Simulation summary

r2SCAN run on LiAlSe2 (space group Pna21) finished: mean electron mass = 0.28 m_e